When beta-Sn (space group I41/amd) (at 2 GPa) is calculated with PBE, the in-plane ρλ product is 7.726 10⁻¹⁶ Ω m² and the c-axis resistivity scaling figure of merit (ρ_0λ) is 8.909 10⁻¹⁶ Ω m².
We ran MACE-MPA-0 (machine-learned potential) on LiAg₂Cd (space group No. 225) and found that its bulk modulus B is 50 GPa.